First-principles data

According to HSE06+SOC, holes in InNbO4 (space group P2/c) has a largest ratio of power factor to scattering time at 300 K of 21 ×10¹⁰ W/(m K² s), a largest ratio of power factor to scattering time at 600 K of 37 ×10¹⁰ W/(m K² s) and a largest ratio of power factor to scattering time at 900 K of 42 ×10¹⁰ W/(m K² s).
According to r2SCAN+SOC, hole carriers in Cu$_{2}$CdSiTe$_{2}$S$_{2}$ (space group C2) (remark: The undoped crystal's own electrons and holes change the coefficient by 10 μV/K or more up to 10¹⁸ per cm³ at 900 K, and the second set's often at heavier doping and lower temperature too. Those values hang on the gap, and on giving electrons and holes the same relaxation time. r2SCAN usually makes a gap too narrow. HSE06 gives these bands a gap of 1.55 eV) has a largest ratio of power factor to scattering time at 300 K with a thermopower of at least 100 μV/K in magnitude of 9.8 ×10¹⁰ W/(m K² s).
At the HSE06+SOC level, electrons in wurtzite CdSe (space group P63mc) shows a largest ratio of power factor to scattering time at 300 K of 1.3 ×10¹⁰ W/(m K² s), a largest ratio of power factor to scattering time at 600 K of 3.7 ×10¹⁰ W/(m K² s) and a largest ratio of power factor to scattering time at 900 K of 6.6 ×10¹⁰ W/(m K² s).
At the HSE06+SOC level, electrons in AsSeS (space group C2/m) shows a largest ratio of power factor to scattering time at 300 K with a thermopower of at least 100 μV/K in magnitude of 5.1 ×10¹⁰ W/(m K² s), a largest ratio of power factor to scattering time at 600 K with a thermopower of at least 100 μV/K in magnitude of 17 ×10¹⁰ W/(m K² s) and a largest ratio of power factor to scattering time at 900 K with a thermopower of at least 100 μV/K in magnitude of 40 ×10¹⁰ W/(m K² s).
According to r2SCAN+SOC, electron carriers in Ba$_{2}$Ag$_{2}$HfSe$_{5}$ (space group C2/m) (remark: The undoped crystal's own electrons and holes change the coefficient by 10 μV/K or more up to 10¹⁸ per cm³ at 600 K and up to 10¹⁹ at 900 K, and the second set's often at heavier doping and lower temperature too. Those values hang on the gap, and on giving electrons and holes the same relaxation time. r2SCAN usually makes a gap too narrow. HSE06 gives these bands a gap of 0.85 eV) has a largest ratio of power factor to scattering time at 300 K of 5.9 ×10¹⁰ W/(m K² s), a largest ratio of power factor to scattering time at 600 K of 15 ×10¹⁰ W/(m K² s) and a largest ratio of power factor to scattering time at 900 K of 22 ×10¹⁰ W/(m K² s).
According to HSE06+SOC, electron carriers in yttrium nitride (space group P6$_{3}$/mmc) has a largest ratio of power factor to scattering time at 300 K of 5.8 ×10¹⁰ W/(m K² s), a largest ratio of power factor to scattering time at 600 K of 16 ×10¹⁰ W/(m K² s) and a largest ratio of power factor to scattering time at 900 K of 29 ×10¹⁰ W/(m K² s).
At the r2SCAN+SOC level, hole carriers in alpha-titanium nitride bromide (space group Pmmn) (remark: The undoped crystal's own electrons and holes change the coefficient by 10 μV/K or more up to 10¹⁸ per cm³ at 900 K, and the second set's often at heavier doping and lower temperature too. Those values hang on the gap, and on giving electrons and holes the same relaxation time. r2SCAN usually makes a gap too narrow. HSE06 gives these bands a gap of 1.61 eV) shows a largest ratio of power factor to scattering time at 300 K of 6.8 ×10¹⁰ W/(m K² s), a largest ratio of power factor to scattering time at 600 K of 14 ×10¹⁰ W/(m K² s) and a largest ratio of power factor to scattering time at 900 K of 23 ×10¹⁰ W/(m K² s).
At the r2SCAN+SOC level, hole carriers in cyclopentadienylzirconium tribromide (space group P$\bar{1}$) shows a largest ratio of power factor to scattering time at 300 K of 5.0 ×10¹⁰ W/(m K² s), a largest ratio of power factor to scattering time at 600 K of 6.8 ×10¹⁰ W/(m K² s) and a largest ratio of power factor to scattering time at 900 K of 6.7 ×10¹⁰ W/(m K² s).